## α-Al2O3, Sb(Al) defect, charge -2, atom: Al with 6 O at 1.88 to 2.21 Å, 2.7 Å from the defect
HSE06 ΔSCF on r²SCAN geometries results
remark: such values missed their lab check, which had only other elements; less sure, as charge may have moved towards the hole
Al 2p core-electron binding energy shift (ΔCEBE) relative to the pristine lattice: -0.86 eV